Calculated properties

Q: What does PBE+D4 give for CaZn5O6 (P31m) (remark: doubtful: it includes the strain energy of another functional's geometry)?
A: The formation energy per atom is -1.7 eV/atom.